compound, symmetry, system, lab value, method, remark, result
Ba2Al7Ge, P-4m2, "neutral C interstitial, 40-atom cell, from the pure elements", -, PET-MAD-S 1.6 (machine-learned potential), -, formation energy E_f 0.86 eV
Mo6SnSe8 Chevrel phase, -, "neutral Se vacancy (3-fold site), 30-atom cell", -, r2SCAN, -, mean radial displacement of the defect's first coordination shell (positive outward) 0.020 Å; maximum host-atom displacement 0.110 Å
tetragonal CuAl2Se4, "P-42m, no. 111", "Sb on the Se site, 1 in 16", -, r2SCAN+SOC, -, density of states within about 0.4 eV of the Fermi energy 0.470 states/eV per atom
cubic La6In2N, "Fm-3m, no. 225", -, -, PET-OMat-S (machine-learned potential), -, formation energy -0.58 eV/atom
BaH4O2Br2, C2/c, "(001) surface, 11.4 Å film", -, HSE06, -, slab thickness between the outermost nuclei 11.36 Å; shortest interatomic distance 0.963 Å
YNiSiN, -, "(100)-oriented film, about 7 Å thick (on the ordered crystal's own axes)", -, HSE06, -, density of states within about 0.2 eV of the Fermi energy 0.428 states/eV per atom
triclinic Mg2CuAs2O8, "P-1, no. 2", "neutral Mg vacancy, 26-atom cell, from the pure elements", -, PBEsol, -, formation energy E_f 7.80 eV
monoclinic ordered Ga0.5Al0.5P0.5Sb0.5, "Cm, no. 8", "(0 1 0) facet, 8.2 Å film", -, HSE06, -, computed minimum direct band gap 1.795 eV
CsAlCl4, Pnma, "(100) surface, 11.6 Å film", -, HSE06, -, mean nearest-neighbor separation 2.374 Å; slab thickness between the outermost nuclei 11.19 Å; shortest interatomic distance 2.126 Å
orthorhombic ordered TiW0.5Mo0.5S4, "Pmm2, no. 25", "neutral S vacancy (next to 2 Ti and 1 W), 24-atom cell, from the pure elements", -, HSE06+D3(BJ), doubtful: it includes the strain energy of another functional's geometry, formation energy E_f 2.42 eV
cubic NbSi, "P213, no. 198", "(0 0 1) facet, 10.0 Å film", -, r2SCAN, -, mean nearest-neighbor separation 2.594 Å; slab thickness between the outermost nuclei 8.188 Å; shortest interatomic distance 2.566 Å
CoFe, Cmme, -, "CoFe (Pm-3m): ordered moment 2.8 μB (for Fe, ordered alloy, approximate, neutron diffraction and magnetization)", PBEsol, -, density of states within about 0.2 eV of the Fermi energy 1.065 states/eV per atom; mean Fermi speed 2.805 10⁵ m/s; DOS spin polarization near E_F -64.02 %; maximum local spin moment 2.501 μ_B
trigonal Zr3Co2PdAl3, "P31m, no. 157", "neutral Pd antisite on the Al site, 27-atom cell, from the pure elements", -, PBEsol, -, formation energy E_f 0.49 eV
orthorhombic HfPtGe, "Pnma, no. 62", -, -, PBEsol, -, volume per atom 16.5 Å³ per atom
Ti3Co5B2, P4/mbm, "neutral Ti vacancy (8-fold site), 40-atom cell", -, PBEsol, -, density of states within about 0.4 eV of the Fermi energy 0.617 states/eV per atom
MnRu3In4Sn4, P4, -, -, MACE-MPA-0 (machine-learned potential), -, G_VRH 43.49 GPa; modulus of elasticity (Hill average) 109.7 GPa; maximum phonon frequency at Γ (simulation cell) 205.3 cm-1; excess enthalpy over a mechanical mixture of P4/mbm RuInSn and P4/mbm MnInSn -8.943 meV atom⁻¹; isotropic Poisson ratio (VRH) 0.261; polycrystalline longitudinal elastic wave velocity v_l 3.931 km s⁻¹